Computed values

amorphous As18Ge14Ga6Se62 / r2SCAN+rVV10 (remark: a learned potential made the glass) / ρ: 4.348 g cm⁻³ / modulus of elasticity: 17.480 GPa / average CN: 2.630 / average bond length d_avg: 2.406 Å / formation energy: -0.192 eV atom⁻¹
amorphous Hf0.79Si0.21O1.797N0.135 / r2SCAN+rVV10 (remark: a learned potential made the glass) / ρ: 8.04 g cm⁻³
amorphous Sn15Ge19Te66 / r2SCAN+rVV10 (remark: a learned potential made the glass) / ρ: 5.713 g cm⁻³ / modulus of elasticity: 23.675 GPa / average CN: 2.810 / average bond length d_avg: 2.818 Å / formation energy: -0.013 eV atom⁻¹
amorphous 75.8SiO2·15.5Al2O3·8.7B2O3 / r2SCAN+rVV10 (remark: a learned potential made the glass) / ρ: 2.263 g cm⁻³ / modulus of elasticity: 70.917 GPa / mean cation coordination number: 3.907 / average bond length d_avg: 1.631 Å / formation energy: -2.932 eV atom⁻¹
Fe66Co23P11 glass / r²SCAN (remark: a learned potential made the glass; some cells are partly ordered) / ρ: 7.60 g cm⁻³
amorphous Sb17Te83 / r2SCAN+rVV10 (remark: a learned potential made the glass) / ρ: 5.822 g cm⁻³ / modulus of elasticity: 20.294 GPa / average CN: 2.494 / average bond length d_avg: 2.892 Å / formation energy: 0.074 eV atom⁻¹
amorphous Si0.52Sr0.17Al0.16Y0.15O1.505N0.113 / r2SCAN+rVV10 (remark: a learned potential made the glass) / ρ: 3.354 g cm⁻³ / modulus of elasticity: 81.463 GPa / mean cation coordination number: 4.840 / average bond length d_avg: 2.019 Å / formation energy: -3.095 eV atom⁻¹
amorphous Si82Sc18 oxide / a learned potential / ρ: 2.371 g cm⁻³ / number of atoms per unit volume: 67.360 atoms/nm³ / mean cation coordination number: 4.215
Ni54Zr19Si27 glass / r²SCAN (remark: a learned potential made the glass) / ρ: 7.15 g cm⁻³
amorphous 77.3ZrO2·19.6HfO2·3.1Al2O3 / r2SCAN+rVV10 (remark: a learned potential made the glass) / ρ: 6.288 g cm⁻³ / modulus of elasticity: 152.445 GPa / mean cation coordination number: 6.570 / average bond length d_avg: 2.124 Å / formation energy: -3.655 eV atom⁻¹
amorphous 59.1Ta2O5·14.8Ga2O3·26.1GeO2 / r2SCAN+rVV10 (remark: a learned potential made the glass) / ρ: 6.667 g cm⁻³ / modulus of elasticity: 85.274 GPa / mean cation coordination number: 5.163 / average bond length d_avg: 1.918 Å / formation energy: -2.696 eV atom⁻¹
amorphous Hf57Al43 oxynitride with 50% N / r2SCAN+rVV10 (remark: a learned potential made the glass) / ρ: 7.48 g cm⁻³